Q: What does HSE06 give for AgZn2GaO4(100) surface (I-42m, no. 121) (4.8 Å film)?
A: The IP is 7.40 eV.

Q: What does r²SCAN+rVV10 give for the (110) surface of BeH2 (I-42d) (5.6 Å film)?
A: The conduction band minimum below the vacuum level is 3.23 eV.